Computed values

LiScPtSi (F-43m) by PBEsol → lowest zone-centre optic mode frequency (negative when imaginary) 188.7 cm^-1, relative permittivity εr (electronic contribution, averaged over directions) 16.54, long-wavelength index of refraction (isotropic average) 4.067, signed birefringence (nε − nω) 0.000
trigonal ScAgSe₂ (P3̄m1, No. 164), under 2 GPa by PBEsol → calculated Eg (direct) 0.879 eV
rhombohedral Na₈SF₆ (R3̄, No. 148) by AK13 → me* 0.65 mₑ
triclinic CuAlCOCl₄ (P1̄, No. 2), +1% [100] uniaxial strain by r2SCAN+D3(BJ) → longest Cu–X distance (X = first-shell neighbor) 1.802 angstrom, average transverse strain -0.188 %
tetragonal Nb₅Ni (P4/mmm, No. 123) by r2SCAN → lowest zone-centre optic mode frequency (negative when imaginary) 62.88 cm^-1
tetragonal Rb₄Li₄TeSe₃ (I4mm, No. 107) by r2SCAN → V/N 28 Å^3/atom
monoclinic Cd₂Mg₂HgZnS₆ (Cm, No. 8) by SevenNet-0 (machine-learned potential) → enthalpy of formation -0.8 eV per atom
trigonal HgF₂ (P3m1, No. 156) by HSE06 (remark: doubtful: it includes the strain energy of another functional's geometry) → enthalpy of formation -1.4 eV per atom; vs experiment: HgF2 (Fm-3m): formation enthalpy = -405 kJ/mol, or -1.4 eV/atom (298 K)
rhombohedral Ga₂B₂P₃Sb (R3m, No. 160), keeping the Al₂B₂P₃Sb lattice by HSE06 → calculated bandgap 1.3 eV
rhombohedral ZnSe (R3m, No. 160) by PBEsol0 → calculated Eg (direct) 2.980 eV; vs experiment: ZnSe (F-43m): band gap = 2.67 eV (300 K, direct)
tetragonal SbSO (I4/mmm, No. 139), +1% [110] uniaxial strain by PET-MAD-S 1.6 (machine-learned potential) → lowest zone-centre optic mode frequency (negative when imaginary) -80.17 cm^-1
tetragonal MgCdHg₂Se₄ (I4̄2m, No. 121), -1.6% [100] uniaxial strain by PBEsol → V/N 28 Å^3/atom